DFT results

Task: estimate the r2SCAN+rVV10 result for radium tin sulfide (Ra3SnS4) (space group Cmc21, orthorhombic).
Answer: hole mass in the heaviest direction 1.87 mₑ, holes' distance to the next band at their edge 0.54 eV, electrons' least distance to the next band, among the states near their edge 0.00 eV and holes' least distance to the next band, among the states near their edge 0.37 eV

Task: estimate the r²SCAN result for RbNaPb2O3 (space group R32).
Answer: hole mass in the heaviest direction 5.71 mₑ, density-of-states mass of the holes 1.19 mₑ, holes' distance to the next band at their edge 1.22 eV and holes' least distance to the next band, among the states near their edge 1.12 eV

Task: estimate the r2SCAN+rVV10 result for ZnCl2 (space group R-3m).
Answer: hole mass in the heaviest direction 2.124 mₑ, holes' distance to the next band at their edge 0.48 eV and mean hole mass within the layers 1.92 mₑ

Task: estimate the r2SCAN+rVV10 result for zinc gallium selenide (ZnGa2Se4) (space group P-42m, tetragonal).
Answer: hole mass in the heaviest direction 0.98 mₑ, density-of-states mass of the holes 2.93 mₑ, holes' distance to the next band at their edge 0.32 eV and holes' least distance to the next band, among the states near their edge 0.00 eV

Task: estimate the r²SCAN result for Y2O2CN2 (space group P63/mmc, hexagonal).
Answer: hole mass in the heaviest direction 3.15 mₑ, holes' distance to the next band at their edge 0.03 eV, electrons' least distance to the next band, among the states near their edge 0.00 eV and holes' least distance to the next band, among the states near their edge 0.00 eV

Q: What does r²SCAN give for niobium molybdenum rhenium telluride (NbMo2ReTe8) (space group Pmm2, orthorhombic)?
A: The hole mass in the heaviest direction is 4.49 mₑ, the holes' distance to the next band at their edge is 0.45 eV, the electrons' least distance to the next band, among the states near their edge is 0.22 eV, the holes' least distance to the next band, among the states near their edge is 0.05 eV and the mean electron mass within the layers in r2SCAN is 1.48 mₑ.

Q: What does r2SCAN+rVV10 give for 2H-NbLiS2 (space group P63/mmc, hexagonal)?
A: The hole mass in the heaviest direction is 0.63 mₑ, the holes' distance to the next band at their edge is 1.01 eV, the electrons' least distance to the next band, among the states near their edge is 0.48 eV, the holes' least distance to the next band, among the states near their edge is 0.67 eV, the distance from the electrons' edge to the other spin's is 0.00 eV and the distance from the holes' edge to the other spin's is 0.00 eV.

Task: estimate the r²SCAN result for HgSb2O6 (space group P-31m, trigonal).
Answer: hole mass in the heaviest direction 1.42 mₑ, holes' distance to the next band at their edge 0.00 eV, electrons' least distance to the next band, among the states near their edge 4.79 eV, holes' least distance to the next band, among the states near their edge 0.00 eV, distance from the electrons' edge to the other spin's 0.00 eV and distance from the holes' edge to the other spin's 0.00 eV

Q: What does r2SCAN+rVV10 give for cesium oxide (Cs2O) (space group P-3m1, trigonal)?
A: The hole mass in the heaviest direction is 2.13 mₑ, the holes' distance to the next band at their edge is 0.38 eV, the electrons' least distance to the next band, among the states near their edge is 2.12 eV, the holes' least distance to the next band, among the states near their edge is 0.12 eV and the mean electron mass within the layers is 0.38 mₑ.

Q: What does r2SCAN+rVV10 give for strontium indium arsenide (Sr3In2As4) (space group C2/c, monoclinic)?
A: The hole mass in the heaviest direction is 0.67 mₑ, the holes' distance to the next band at their edge is 0.46 eV, the electrons' least distance to the next band, among the states near their edge is 0.30 eV, the holes' least distance to the next band, among the states near their edge is 0.39 eV, the distance from the electrons' edge to the other spin's is 0.00 eV and the distance from the holes' edge to the other spin's is 0.00 eV.

Task: estimate the r2SCAN+rVV10 result for chalcopyrite SnZnP2 (space group I-42d, tetragonal).
Answer: hole mass in the heaviest direction 0.41 mₑ, holes' distance to the next band at their edge 0.00 eV, electrons' least distance to the next band, among the states near their edge 0.21 eV, holes' least distance to the next band, among the states near their edge 0.00 eV, distance from the electrons' edge to the other spin's 0.00 eV and distance from the holes' edge to the other spin's 0.00 eV

Q: What does a calculation of effective masses (r2SCAN on HSE06's structure, without spin-orbit coupling) give for ScMg4PS4 (space group Cmmm, orthorhombic)?
A: The hole mass in the heaviest direction is 8.31 mₑ, the holes' distance to the next band at their edge is 0.15 eV, the electrons' least distance to the next band, among the states near their edge is 0.64 eV, the holes' least distance to the next band, among the states near their edge is 0.14 eV, the distance from the electrons' edge to the other spin's is 0.00 eV and the distance from the holes' edge to the other spin's is 0.00 eV.

Task: estimate the r²SCAN result for perovskite MnTlF3.
Answer: hole mass in the heaviest direction 9.19 mₑ, holes' distance to the next band at their edge 0.00 eV, electrons' least distance to the next band, among the states near their edge 1.17 eV and holes' least distance to the next band, among the states near their edge 0.00 eV

Task: estimate the r²SCAN result for zirconium tin nitride (ZrSnN2) (space group R3m, rhombohedral).
Answer: hole mass in the heaviest direction 2.43 mₑ, holes' distance to the next band at their edge 1.31 eV, electrons' least distance to the next band, among the states near their edge 2.07 eV, holes' least distance to the next band, among the states near their edge 0.90 eV, distance from the electrons' edge to the other spin's 0.00 eV and distance from the holes' edge to the other spin's 0.00 eV

Q: What does r2SCAN+rVV10 give for příbramite (CuSbSe2)?
A: The hole mass in the heaviest direction is 2.30 mₑ, the holes' distance to the next band at their edge is 0.00 eV, the electrons' least distance to the next band, among the states near their edge is 0.00 eV, the holes' least distance to the next band, among the states near their edge is 0.00 eV, the mean mass of the heavier carrier is 1.67 mₑ and the contrast between the electrons' and the holes' directions is 1.6.

Q: What does r2SCAN+rVV10 give for PdTeBr2 (space group P-1, triclinic)?
A: The hole mass in the heaviest direction is 4.00 mₑ, the holes' distance to the next band at their edge is 0.22 eV, the electrons' least distance to the next band, among the states near their edge is 0.02 eV, the holes' least distance to the next band, among the states near their edge is 0.08 eV and the mean electron mass within the layers is 0.60 mₑ.

Task: estimate the r2SCAN+rVV10 result for Ga2InAsP2 (space group Imm2, orthorhombic).
Answer: hole mass in the heaviest direction 3.03 mₑ, holes' distance to the next band at their edge 0.14 eV, electrons' least distance to the next band, among the states near their edge 0.36 eV, holes' least distance to the next band, among the states near their edge 0.08 eV, distance from the electrons' edge to the other spin's 0.00 eV and distance from the holes' edge to the other spin's 0.00 eV

Q: What does r²SCAN give for β-cristobalite SiO2 (space group Fd-3m, cubic)?
A: The hole mass in the heaviest direction is 1.79 mₑ, the holes' distance to the next band at their edge is 1.01 eV, the electrons' least distance to the next band, among the states near their edge is 3.54 eV and the holes' least distance to the next band, among the states near their edge is 0.00 eV.

Q: What does r²SCAN give for barium cadmium sulfide (BaCdS2) (space group Pnma, orthorhombic)?
A: The hole mass in the heaviest direction is 15.97 mₑ, the holes' distance to the next band at their edge is 0.05 eV, the least vertical distance from the electrons' band to the next, near its edge is 0.27 eV and the holes' least distance to the next band, among the states near their edge is 0.00 eV.

Q: What does r2SCAN+rVV10 give for barium indium arsenide (Ba3In2As4) (space group C2/c, monoclinic)?
A: The hole mass in the heaviest direction is 1.31 mₑ, the holes' distance to the next band at their edge is 0.31 eV, the electrons' least distance to the next band, among the states near their edge is 0.16 eV, the holes' least distance to the next band, among the states near their edge is 0.24 eV, the distance from the electrons' edge to the other spin's is 0.00 eV and the distance from the holes' edge to the other spin's is 0.00 eV.

Q: What does r²SCAN give for As2Se3 (space group R-3m, rhombohedral)?
A: The hole mass in the heaviest direction is 0.32 mₑ, the holes' distance to the next band at their edge is 1.36 eV, the electrons' least distance to the next band, among the states near their edge is 0.29 eV, the holes' least distance to the next band, among the states near their edge is 1.08 eV and the mean hole mass within the layers in r2SCAN is 0.24 mₑ.

Task: estimate the r2SCAN+rVV10 result for PbSb2S4 (space group R-3m, rhombohedral).
Answer: hole mass in the heaviest direction 0.76 mₑ, holes' distance to the next band at their edge 1.02 eV, electrons' least distance to the next band, among the states near their edge 0.72 eV, holes' least distance to the next band, among the states near their edge 0.43 eV and mean hole mass within the layers 0.75 mₑ

Q: What does r2SCAN+rVV10 give for MnSiP2 (space group I-42d, tetragonal)?
A: The hole mass in the heaviest direction is 1.47 mₑ, the holes' distance to the next band at their edge is 0.61 eV, the electrons' least distance to the next band, among the states near their edge is 0.14 eV, the holes' least distance to the next band, among the states near their edge is 0.29 eV, the distance from the electrons' edge to the other spin's is 0.00 eV and the distance from the holes' edge to the other spin's is 0.00 eV.

Task: estimate the r2SCAN+rVV10 result for InCrBr3 (space group C2/c).
Answer: hole mass in the heaviest direction 10.78 mₑ, holes' distance to the next band at their edge 0.04 eV, electrons' least distance to the next band, among the states near their edge 0.00 eV and holes' least distance to the next band, among the states near their edge 0.00 eV